DFT results

BeAg2GeSe4 [I-42m] by r²SCAN+rVV10 (remark: doubtful: the gap is so narrow that the bands may be inverted) => m_e* 0.08 m_e
CsBrF2 [R-3m], +0.75% biaxial strain in the (0001) plane by HSE06 => calculated lowest direct bandgap 4.897 eV
InGa3P2As2 [R3m], +2.25% shear strain between [0001] and [1-100] by HSE06 (remark: without LO-TO splitting) => highest-frequency Γ mode without LO–TO splitting 368 cm^-1
orthorhombic In4Ga2P3Sb3 [Pmm2, #25] by HSE06 => heat of formation -0.2 eV/atom